GaAl3P4 (P-43m, No. 215), silver atom occupying an aluminum lattice site, an ordered alloy by DD-RSH-CAM => emission width at 300 K (electron capture at charge -1) 0.25 eV
γ-indium(II) selenide, iron interstitial defect by DD-RSH-CAM (remark: a lower state may be missing; a charge may not be stable; this method missed its lab check on levels) => emission width at 300 K (hole capture at charge +1) 0.23 eV
MgZnO2 (Pmc21), Pt on Zn's site, an ordered alloy by HSE06 hybrid DFT => emission width at 300 K (hole capture at charge 0) 0.73 eV
α-gallium sesquioxide (R-3c, No. 167), rhenium atom occupying a gallium lattice site by HSE06 hybrid DFT => emission width at 300 K (electron capture at charge +2) 0.73 eV
MgZn7Se8 (F-43m, No. 216), tin atom occupying a selenium lattice site, an ordered alloy, on the 16e site with 4 Zn neighbours at a mean 2.47 Å by HSE06 hybrid DFT => emission width at 300 K (electron capture at charge +1) 0.38 eV
ferroelectric lithium metatantalate (R3c, No. 161), niobium atom occupying a lithium lattice site by HSE06 hybrid DFT => emission width at 300 K (hole capture at charge +3) 0.75 eV
2H-tungsten(IV) selenide (P63/mmc, No. 194), chromium atom occupying a tungsten lattice site by HSE06 hybrid DFT (remark: this method missed its lab check on levels) => emission width at 300 K (hole capture at charge -1) 0.18 eV
rhombohedral LaAlO3 (R-3c), interstitial Au by HSE06 hybrid DFT (remark: a lower state may be missing; a charge may not be stable; this method missed its lab check on levels) => emission width at 300 K (electron capture at charge +2) 0.81 eV
InAlP2 (P-4m2, No. 115), potassium atom occupying an aluminum lattice site by DD-RSH-CAM => emission width at 300 K (electron capture at charge -1) 0.30 eV
wurtzite cadmium(II) selenide, bismuth atom occupying a selenium lattice site by DD-RSH-CAM (remark: this method missed its lab check on levels) => emission width at 300 K (hole capture at charge -1) 0.32 eV
Al2SbAs (P-4m2, No. 115), zirconium atom occupying an aluminum lattice site, an ordered alloy by DD-RSH-CAM (remark: this method missed its lab check on levels) => emission width at 300 K (hole capture at charge 0) 0.21 eV
cubic lanthanum sesquioxide, titanium interstitial defect by HSE06 hybrid DFT (remark: a lower state may be missing; this method missed its lab check on levels) => emission width at 300 K (hole capture at charge +3) 0.74 eV